Simulation summary

| Crystal | Space group | Method | Direct contribution to the absorption coefficient at 589 nm [per μm] | Maximum theoretical PV efficiency for a 0.5-micrometer-thick absorber (direct absorption only) [%] |
|---|---|---|---|---|
| CsYbCl3 | Pm-3m | r2SCAN shifted to the HSE06 gap + spin-orbit coupling | 0.00 | 9.7 |
| magnesium cobalt sulfide | Fd-3m | r2SCAN shifted to the HSE06 gap | 0.00 | 6.9 |
| LaRhZn4 | F-43m | r2SCAN shifted to the HSE06 gap | 100 | 12.5 |
| Am2Sn2O7 | Fd-3m | r2SCAN shifted to the HSE06 gap | 0.00 | 10.1 |
| TaRuAs | F-43m | r2SCAN shifted to the HSE06 gap | 1.5 | 15.1 |
| nantokite (copper(I) chloride) | - | r2SCAN shifted to the HSE06 gap | 0.00 | 13.7 |
| TiFeIrGa | F-43m | r2SCAN shifted to the HSE06 gap | 69 | 28.1 |
| Tl2Mn2O7 | Fd-3m | r2SCAN+U shifted to the HSE06 gap | 1.3 | 11.7 |
| TiRuTe | F-43m | r2SCAN shifted to the HSE06 gap | 1.6 | 17.5 |
| sulvanite-type copper tantalum telluride | - | r2SCAN+rVV10 shifted to the HSE06 gap | 0.00 | 12.1 |
| ZnMnCr4Se8 | F-43m | r2SCAN shifted to the HSE06 gap | 6.1 | 12.8 |
| vacancy-ordered double perovskite Cs2WCl6 | Fm-3m | r2SCAN+U+rVV10 shifted to the HSE06 gap | 0.00 | 9.4 |
| Tl2YNpO6 | Fm-3m | r2SCAN shifted to the HSE06 gap | 3.2 | 25.1 |